DFT results

Within r2SCAN+rVV10, monoclinic KSbS2 (space group C2/c, no. 15) is found to have a reaction energy for loss of solid sulfur of 0.74 eV per S atom and a relative mass loss Δm/m0 for the first S removal step of 14.3 %.